formula	symmetry	system	functional	remark	result
trigonal Ac₂NOCl	P3m1	neutral vacant actinium site (VAc) (next to 1 N and 3 O), 30-site supercell	r2SCAN meta-GGA	doubtful: the moment doesn't fit the electron count, so bands are partly filled on this k-mesh	net spin magnetisation per cell 2.75 μ_B; highest spin magnetic moment among all atomic sites 0.756 μ_B
Ba5As2	C2/c	(001) surface, 8.6 Å film	r2SCAN meta-GGA	-	work function Φ 2.37 eV
ThCl4	I41/a	(100) surface, 6.4 Å film	HSE06 hybrid DFT	doubtful: the cells may differ in a second way, such as a distortion that only some of them made, so their differences needn't come from the stated change	computed Eg 5.89 eV
rhombohedral InGa₂B₂P₅	R3m	-	r2SCAN+D3(BJ)-ATM	-	harmonic average of the effective mass of holes over crystal directions 0.334 mₑ
triclinic ordered Hf₀.₅Zr₁.₅VN₃	P1̄	neutral vacant zirconium site (Va_{Zr}) (site 2 of 2), 24-site supercell	r2SCAN meta-GGA	-	D(E) averaged from about 0.4 eV below to about 0.4 eV above EF 0.265 states/eV per atom; spin polarization near EF 29.19 %; net spin magnetisation per cell 7.932 μ_B; highest spin magnetic moment among all atomic sites 1.744 μ_B
CoSe	R-3m	sheet, 2 layers	DFT-LDA	-	work function Φ 4.64 eV
orthorhombic InB₄Sb₅	Imm2	-	SevenNet-l3i5 (machine-learned potential)	-	V/N 20.8 Å³/atom
RbScTe2	R-3m	-	PET-OMat-S (machine-learned potential)	-	V/N 34.8 Å³/atom
Pd23SiIn8	I-4m2	-	r2SCAN+SOC	-	D(E) averaged from about 0.4 eV below to about 0.4 eV above EF 0.400 states/eV per atom
orthorhombic K₃Ag₂F₇	Ccce	-	vdW-DF2	-	D(E) averaged from about 0.4 eV below to about 0.4 eV above EF 0.263 states/eV per atom
NaCl-type uranium antimonide	-	(110) surface plane, 8.6 Å thick film	r2SCAN meta-GGA	-	γ_surf 1.04 J/m^2
rhombohedral WPt₅	R32	neutral vacant tungsten site (VW), 24-site supercell	r2SCAN meta-GGA	-	mean radial displacement of the defect's first coordination shell (positive outward) 0.008 Å; maximum change in position of a host atom 0.043 Å
orthorhombic tungsten diphosphide	-	selenium substituting for tungsten (SeW), site fraction 1/12	r2SCAN+rVV10+SOC	-	substitution energy 3.92 eV
Zn3BiI3	Pm	-	rSCAN	doubtful: it includes the strain energy of another functional's geometry	formation energy per atom -0.47 eV atom⁻¹
trigonal NbW₃Se₄Te₄	P3m1	neutral vacant tellurium site (VTe) (site 3 of 4), 36-site supercell	HISS	-	D(E) averaged from about 0.4 eV below to about 0.4 eV above EF 0.121 states/eV per atom
CrAu6In	P4/mmm	-	HSE06 hybrid DFT	not the ground state	D(E) averaged from about 0.4 eV below to about 0.4 eV above EF 0.296 states/eV per atom; spin polarization near EF 5.53 %; highest spin magnetic moment among all atomic sites 4.147 μ_B
monoclinic Mn₂SnS₆	C2/m	two-dimensional structure, number of layers: 2	r2SCAN+rVV10	-	⟨dNN⟩ 2.369 Å; thickness t measured between outermost atomic centres 8.597 Å; average interlayer spacing 5.757 Å
trigonal HfZrTaSe₆	P3m1	-	mBEEF	-	D(E) averaged from about 0.4 eV below to about 0.4 eV above EF 0.265 states/eV per atom
triclinic PdNF	P1̄	neutral vacant palladium site (VPd), 36-site supercell	GGA-PBEsol	-	mean radial displacement of the defect's first coordination shell (positive outward) 0.244 Å; maximum change in position of a host atom 0.792 Å
monoclinic FePd₂Ni₅	C2/m	-	EAM (force field)	-	V/N 12.3 Å³/atom
AuAgSn2	P21/m	(001) surface, 7.0 Å film	PET-MAD-S 1.6 (machine-learned potential)	-	γ_surf 0.51 J/m^2
monoclinic WTi₃O₈	C2/m	neutral vacant oxygen site (VO) (site 1 of 3), 36-atom supercell, referenced to the pure elements	r2SCAN meta-GGA	-	E_f 5.58 eV
monoclinic ordered WS₁.₄Se₀.₆	Cm	two-dimensional structure, number of layers: 1	DFT-LDA	doubtful: it includes the strain energy of another functional's geometry	formation energy per atom -0.86 eV atom⁻¹
monoclinic K₂ScSbTe₄	P2/m	neutral scandium antisite on the antimony site (ScSb), 32-atom supercell, referenced to the pure elements	rSCAN	doubtful: it includes the strain energy of another functional's geometry	E_f -3.46 eV